Computed values

freestanding (100)-oriented ZrO$_{2}$ thin film 6 cation layers thick, cut from the ferroelectric orthorhombic Pca2_1 phase, c-axis polarization, 3 H$_{2}$O added to each side of the slab, in-plane cell area 26 Å²
functional: one-shot HSE06 on r2SCAN+rVV10 orbitals and geometries
remark: not checked against measurements; some molecules are loosely bound and turn easily; sensitive to the arrangement of H; the k-mesh can miss a band edge
electron affinity (from the bulk band edge, face with the higher vacuum level): 1.70 eV
electron affinity (from the bulk band edge, face with the lower vacuum level): 1.66 eV

freestanding (101)-oriented tetragonal HfO$_{2}$ (P42/nmc) thin film with a thickness of 5 cation layers, (a, b, c) = (3.6, 3.6, 5.2) Å for indexing, 2:1 Cl-for-O exchange on both faces, 1 O replaced per face per 45 Å² cell
functional: r2SCAN+rVV10
remark: not checked against measurements; the k-mesh can miss a band edge
electron affinity (from the bulk band edge, mean of both faces): 3.51 eV

isolated TiO$_{2}$(101) slab of 4 cation layers cleaved from bulk anatase (I41/amd), 2×1 cell, with 1 × (O replaced by 2 F) on each face per 39 Å² cell
functional: one-shot HSE06 on r2SCAN+rVV10 orbitals and geometries
remark: not checked against measurements; one-shot gaps come out too wide in this compound; the k-mesh can miss a band edge
electron affinity (mean of both faces): 5.22 eV
theoretical band gap (counting any surface states): 4.30 eV

a free-standing (001) film of 6 cation layers cut from α-PbO2-type (Pbcn) SnO2, indexed on a 4.7 × 5.7 × 5.2 Å cell, bare
functional: one-shot HSE06 on r2SCAN+rVV10 orbitals and geometries
remark: not checked against measurements; a one-shot gap may be too wide; the k-mesh can miss a band edge
electron affinity (from the bulk band edge, mean of both faces): 6.08 eV